- amorphous multicomponent oxide with In, Ga and Zn cations in a mole ratio of 1:3:2, In atom (bonded to 6 O at 2.13 to 2.25 Å), quenched sample no. 6, free of defects: DFT-r2SCAN (remark: such values missed their lab check, which had only other elements; a learned potential made the glass) indium-115 quadrupolar coupling C_Q 151 MHz, η (EFG) 0.48
- zircon-type HfSiO₄, Cu-for-Hf substitution (CuHf), net charge +1, spin quantum number 2, approx. C1 local symmetry: PBEsol on HSE06 geometries (remark: a lower, rearranged state exists) total net spin on copper atoms 0.94 electrons, total net spin on hafnium atoms -0.02 electrons, total net spin on oxygen atoms 3.08 electrons, total net spin on silicon atoms -0.01 electrons
- substrate-free film of 7 cation layers cut parallel to (0001) from a wurtzite-type GaN crystal (P63mc), 2×2 slab, 3 OH⁻ on the positive face and 3 H⁺ on the negative face, 1 Sc on the Ga sublattice per 35 Å² cell, in the outermost cation layer next to the OH⁻-covered face: r²SCAN+rVV10 (remark: not checked against measurements) solution energy (taking up rock-salt ScN and giving off wurtzite GaN) -0.798 eV per Sc
- a free-standing (-111) film of 6 cation layers cut from monoclinic (P21/c) HfO2, with 2 H2O taken up on each face, doped with 1 Al for Hf and 1 interstitial H per 44 Å² cell, dopants in the second cation layer: one-shot HSE06 on r²SCAN+rVV10 orbitals and geometries (remark: not checked against measurements; sensitive to the arrangement of H; the k-mesh can miss a band edge) ionization energy of the surface near the dopants 7.15 eV, far-side ionization potential (IP) 7.28 eV, electron affinity Eea of the film face nearer the dopant atoms 1.33 eV, surface electron affinity on the side of the slab furthest from the dopant atoms 1.46 eV, calculated band gap (counting any surface states) 5.82 eV